First-principles data

tetragonal TaSb2 (P4/nmm, No. 129) by TPSS -> atomic volume 22.7 Å^3/atom
zinc-blende BeSe (F-43m, No. 216) by DFT-LDA -> atomic volume 16.5 Å^3/atom
GaSi3C3N (Pm) by PET-OMat-S (machine-learned potential) -> atomic volume 10.7 Å^3/atom
CoNiAl2 (P4/mmm) by DFT-LDA -> atomic volume 11.1 Å^3/atom
InSc3SeTe5 (R3m) by rVV10 -> atomic volume 30.2 Å^3/atom
tetragonal GaRu2SrAs (I4mm, No. 107) by vdW-DF-cx -> atomic volume 19.1 Å^3/atom
orthorhombic Ti2HfO (Cmmm, No. 65) by r²SCAN -> atomic volume 14.5 Å^3/atom
orthorhombic Ru3CuNi2Pt2 (Fmmm, No. 69), +2% biaxial strain in the (001) plane by GGA-PBEsol -> atomic volume 13.1 Å^3/atom
rhombohedral YRbTe2 (R3m, No. 160) by GGA-PBEsol -> atomic volume 36.0 Å^3/atom
B2 AlY by r²SCAN -> atomic volume 23.4 Å^3/atom
tetragonal PbZn2BeTe4 (P-42m, No. 111) by PET-OMat-S (machine-learned potential) -> atomic volume 32.0 Å^3/atom
rhombohedral Al2InScN4 (R-3m, No. 166) by GGA-PBEsol -> atomic volume 10.1 Å^3/atom